1. wurtzite AlN (space group P63mc), Ti on Al's site, charge +1: r2SCAN on-site force constant of Ti along the softest direction 25.4 eV/Å², intermediate principal on-site spring constant k_mid of titanium 31.7 eV/Å², maximum principal value of the onsite force-constant tensor Φii of the titanium atom 31.7 eV/Å²